First-principles data

2H-tungsten diselenide, point defect La_W by HSE06 (remark: the carriers may be the host's own; not converged with the cell's size; unreliable, as a larger cell changes the relaxation energy greatly; not checked against measurements) => relaxation energy (electron capture at charge 0) 0.09 eV
As vacancy near the heterointerface of Al0.25Ga0.75As grown pseudomorphically on GaAs(001), 3.5 Å inside the GaAs layer from interface no. 1, 4-fold Ga coordination by HSE06 (remark: one site in one model; a metastable level; this method missed its lab check) => vertical level above valence band of GaAs (charge +1 to 0) 1.15 eV, relaxation energy after the vertical transition (charge +1 to 0) 0.40 eV, vertical level above valence band of GaAs (charge 0 to +1) 0.37 eV, relaxation energy after the vertical transition (charge 0 to +1) 0.38 eV, mass-weighted displacement ΔQ between the charge states (+1/0) 6.4 amu^½ Å
β-Si3N4(0001) with 6.0 NH2 and 6.0 NH per nm², C atom (in a molecule with no bond to the surface; bonded to 3 H and C; one of 6 alike) of intact adsorbed W(NtBu)2(NMe2)2, coverage 0.67 per nm² by PBEsol ΔSCF on r²SCAN+rVV10 geometries (remark: not checked against measurements) => core-level C 1s binding-energy shift (relative to C bonded to 3 H and C in gaseous W(NtBu)2(NMe2)2) -0.80 eV
(010) YF3 surface, ligand transfer F* + TiCl4 → Cl* + TiFCl3, which hands Cl to a top Y atom (originally bonded to 8 F), lateral cell area of 1.66 nm² by RPBE//r²SCAN+rVV10 (remark: not checked against measurements) => energy of the most strongly bound state found (relative to the separated reactants) 0.25 eV, reaction energy (from the most strongly bound state found to the separated products) -0.19 eV
tantalum (Im-3m, #229), S–vacancy complex, S neighboring 5 Ta, incl. vacancy formation, μ_S from S2(g) by RPBE on rescaled r²SCAN geometries (remark: not checked against measurements) => solution energy (without zero-point energy) -0.14 eV, solution energy (with zero-point energy from r2SCAN) -0.12 eV
non-crystalline In–Ga–Zn oxide with [In]:[Ga]:[Zn] = 3:1:2, Zn atom (neighbours O at 1.88, 1.93, 1.99 and 2.11 Å; nearest metal Ga at 3.14 Å; 2.43 Å from the defect) at interstitial H (charge +1; as a hydroxyl; nearest metals Zn at 2.4 Å, In at 2.5 Å, Zn at 2.7 Å, In at 2.8 Å and Ga at 2.8 Å) by r2SCAN (remark: such values missed their lab check; a learned potential made the glass) => quadrupole coupling C_Q of ⁶⁷Zn 24.5 MHz, field-gradient asymmetry η 0.47
cubic diamond (carbon), point defect Y_C, spin-polarized, total moment 1 μB at charge state 0 and 0 μB at charge state -1 by HISS (remark: such values missed their lab check) => vertical emission energy if radiative (electron capture at charge 0) 2.89 eV, vertical photoionization energy (electron release from charge -1) 3.69 eV, vertical emission energy if radiative (hole capture at charge -1) 2.33 eV, vertical photoionization energy (hole release from charge 0) 3.13 eV
a single H adatom on Pd(111) by transition-state theory on RPBE with PBEsol's prefactor (remark: the same calculation in r2SCAN+rVV10 missed its lab check on barriers; the slab's magnetism may be an artefact) => rate per path of hopping in the easiest direction (25 °C) 4e+10 s⁻¹, rate per path of hopping in the easiest direction (100 °C) 1.3e+11 s⁻¹, rate per path of hopping in the easiest direction (250 °C) 5.2e+11 s⁻¹
4H-silicon carbide (P6_3mc, #186), v_C–Mg_Si pair, 4H polytype, charge 0, Cs symmetry, local vibrational mode: the 2nd highest of 3, mostly of atoms other than the defect's Mg, in a phonon gap by r2SCAN (remark: its lab check passed, but had no case like this) => isotope shift of the harmonic wavenumber (²⁶Mg in place of ²⁴Mg at the defect's Mg) -1.3 cm-1
Mn_Sc at the Al3Sc(111)//Ti(0001) CSL interface, one solute per 0.87 nm² of interface, lattice-matched at 1:4 surface cells with a 0° twist, mismatch strain of -1.6% and -1.6% taken up by Ti by r2SCAN (remark: this method missed its lab check; an idealized interface, with no sites tried inside the Ti; the conductor would break within itself first) => Rice-Wang change in the work of separation per solute atom (negative if embrittling) (solute on the Ti fracture surface) 2.10 eV, change in the work of separation per area (solute on the Ti fracture surface) 0.39 J/m²
(111) CdF2 surface, reaction CdI2* → Cd vacancy + CdI2(g) at a top Cd atom (originally bonded to 7 F), lateral cell area of 1.50 nm² by ωB97M-V//r²SCAN+rVV10 (remark: not checked against measurements; a state may be metastable) => desorption energy of the etch product 4.39 eV
amorphous InGaZnO4 with 6.9 OH/nm², band of the bend of OH bonded to Ga (the lower in wavenumber of 2 such; one mode per cell) at the reacting site before the step O-ZrCl3* + H2O → O-ZrCl2(OH)* + HCl (earlier: ZrCl4 binds at O-H and loses Cl as HCl), lateral cell size 1.2 nm² by rev-vdW-DF2 (remark: such values missed their lab check in r2SCAN+rVV10; one small patch, and a learned potential made the glass; other bonds also changed, which the equation doesn't show) => harmonic wavenumber 842 cm-1
tungsten trioxide (P2_1/c, #14), point defect Pt_W by r²SCAN with HSE06 band edges (remark: spin-orbit coupling matters here, and is left out; less sure for a partly filled d or f shell; the host's gap is unsure) => transition level above valence band (-1/-2) 1.58 eV, transition level below conduction band (-1/-2) 1.53 eV
single indium adatom at the B-type step edge, with its triangular microfacet, on copper (111) by transition-state theory on r²SCAN+rVV10 (remark: this method missed its lab check on barriers) => rate per path of hopping along the step's foot (25 °C) 1.2e+08 s⁻¹, rate per path of hopping along the step's foot (100 °C) 8.2e+08 s⁻¹, rate per path of hopping along the step's foot (250 °C) 7.3e+09 s⁻¹, rate per path of hopping along the step's foot (400 °C) 2.4e+10 s⁻¹
β-gallium oxide, point defect Si_O, three-coordinate oxygen site bonded to two tetrahedral gallium atoms, charge-neutral, silicon displaced from the site on relaxation, 1 × 10²⁰ defects per cm³ by r²SCAN + T-matrix and Boltzmann transport (remark: this method missed its lab check; the longest shear waves are probably too slow) => mean phonon-defect scattering rate from the mass change alone (1 THz) 0.0023 ns⁻¹
hydroxylated α-Al2O3 (0001) facet with bridge-bonded OH at a surface concentration of 15.3/nm², Co atom (in a molecule with no bond to the surface; bonded to 7 C) of intact adsorbed CoCp(CO)2, surface coverage 0.73 nm⁻² by PBEsol ΔSCF on r²SCAN+rVV10 geometries (remark: its lab check passed, but had no case like this; its calibration, in a metal, may not carry over; less sure for a transition metal in a compound) => core-level Co 2p3/2 binding energy (from the vacuum level of the adsorbate-free surface, calibrated to one measured line) 785.69 eV
polar orthorhombic Hf0.5Zr0.5O2 (S.G. 29, Pca21), 3.12% O site vacancies, uncompensated, ε_xx = ε_yy = -2% referred to the polar phase's (001) plane, this phase's own lowest-energy orientation, one SQS realization, Hf16Zr16O62 by r²SCAN+rVV10 (remark: not checked against measurements) => calculated band gap (counting any defect levels) 1.71 eV
clean GaN(0001)-2×2 with Ga adatoms, neutral Sb atom on N's site, 1.05 nm² cell by HSE06-D3(BJ)//r²SCAN+rVV10 (remark: r2SCAN+rVV10 missed its lab check; a structure isn't fully relaxed; includes a rearrangement of the surface; its electronic state is in doubt) => segregation energy from the sixth atomic layer to the second atomic layer (negative if favourable) -3.04 eV
homogeneous gas reaction MoCl4 + GeH3 → MoCl3 + GeH3Cl (abstraction route) by PBE0-D3(BJ)//ωB97X-D3(BJ) (remark: the same calculation in ωB97M-V missed its lab check on activation energies) => activation enthalpy at 298 K (from separated reactants, quartet path) -27.8 kJ/mol
molybdenum disilicide (I4/mmm, #139), isolated 1.19 nm thick (101) slab, 12 atomic layers thick, terminated on each side by Si 0.99 Å above the next Mo plane before relaxation, ordered top-side O adsorption at 7.4×10¹⁴ atoms/cm², [1-1-1] transport at 300 K by RPBE on rescaled r²SCAN geometries (remark: not checked against measurements) => ballistic conductance per width 5.48 G₀/nm, ballistic conductance per cross-sectional area 0.355 ×10¹⁵ S/m², ratio to the bulk's ballistic conductance per area 2.44, ratio to the bulk's conductivity (at the same constant relaxation time) 0.941, ratio to the clean film's ballistic conductance (along the same crystal direction) 0.869
Si0.5Ge0.5(100)-(2×1), with one H on each dimer atom, etch step H(g) → H (on the site's neighbour Ge), with the surface's Ge-Ge parted (the first reaction of H• near the Ge-Ge back bond of (*Ge)(*Si)(*SiH)GeH), near the site: one Ge that starts bonded to Si at 2.38, Ge at 2.44, Ge at 2.44 and Ge at 2.46 Å, 1.22 nm² cell by RPBE//r²SCAN+rVV10 (remark: not checked against measurements; one random arrangement of the alloy) => reaction energy (from the separated reactants to the product) -0.97 eV
tantalum nitride (P-6m2, #187), P bound to the N vacancy, P with 6 Ta and 8 N neighbors by r2SCAN (remark: not checked against measurements; the small cell strains the interstitial, raising its energy) => binding energy of interstitial P to the vacancy (positive if they attract, without zero-point energy) 9.11 eV, binding energy of interstitial P to the vacancy (positive if they attract, with zero-point energy) 9.10 eV
alpha-gallium nitride, v_Ga–S_N pair, charge +1, spin 3/2, about C3v symmetry, nucleus: Ga with 3 N at 1.92 to 1.93 Å and 1 S at 2.29 Å, 3.32 Å from the atom with the most spin, mean of 3 alike by r²SCAN on HSE06 geometries (remark: the ground state is unsure) => quadrupole coupling eQVzz/h of ⁶⁹Ga 30.6 MHz, net spin on the atom (in its Voronoi cell) 0.008 electrons
a-Ta3N5, reaction Ta-N + H2 → Ta-H + H-N of one molecule with one Ta-N bond, lowest value found among bonds of this type by r²SCAN+rVV10 (remark: this method missed its lab check on reaction energies; a learned potential made the glass; the search is unsure in glasses with a metal; the attacked bond doesn't fully break) => reaction energy (from the free gas and the empty glass, negative if favourable) -0.37 eV